DFT results

We ran ωB97X-D3(BJ) on the transition state of the gas-phase abstraction SiH2I2 + Br → SiHI2 + HBr (doublet path) and found that its abs(ν<sub>imag</sub>) is 1126 cm-1, its length of the additional Si-Br bond between the two reactants is 3.39 Å, its MBO of the extra Si–Br bond between the two reactants is 0.17, its Hirshfeld fragment charge (first reactant) is 0.16 e and its net spin population on the first reactant fragment is 0.59.